Computed values

formula	space group	system	functional	median mean free path of heat carriers [nm]	median group speed of heat-conducting phonon modes [km/s]	median τ_ph (heat carriers) [ps]
monoclinic MnCr2Se4	C2/m	for T = 300 K	r2SCAN	20	2.3	8.9
kukharenkoite-(La) (Ba2La(CO3)3F)	-	for T = 300 K	r2SCAN	15	2.3	5.0
cubic Ca6Sn2NF	Fm-3m	for T = 600 K	r2SCAN	8.7	2.5	3.8
KBaPO4	Pnma	at 300 K	r2SCAN	8.2	2.4	3.4
SnTe	Pnma	at 300 K	r2SCAN+rVV10	9.8	1.2	8.6
monoclinic YMnTeO6	C2/c	for T = 600 K	r2SCAN+U	15	3.2	4.3
rhombohedral ZnAlPS	R3m	for T = 600 K	r2SCAN	58	3.3	16
orthorhombic CaScGaS4	Imma	for T = 300 K	r2SCAN	69	3.2	22